Calculated properties

| formula | system | method | remark | initial-state F 1s binding-energy shift from the perfect crystal (mean over 3 atoms 2.3 Å from the defect's centre) [eV] | initial-state Ca 2p binding-energy shift from the perfect crystal (mean over 3 atoms 2.9 Å from the defect's centre) [eV] | initial-state F 1s binding-energy shift from the perfect crystal (mean over 3 atoms 2.9 Å from the defect's centre) [eV] | initial-state F 1s binding-energy shift from the perfect crystal (mean over 3 atoms 3.5 Å from the defect's centre) [eV] | initial-state F 1s binding-energy shift from the perfect crystal (one atom 3.6 Å from the defect's centre) [eV] | initial-state F 1s binding-energy shift from the perfect crystal (mean over 2 atoms 4.0 Å from the defect's centre) [eV] |
|---|---|---|---|---|---|---|---|---|---|
| fluorite calcium fluoride | yttrium-for-calcium substitution neighboring a fluorine vacancy defect, defect charge of 0 | DFT-r2SCAN | such values missed their lab check, which had only other elements | 0.36 | -0.28 | 0.39 | -0.11 | 0.12 | -0.02 |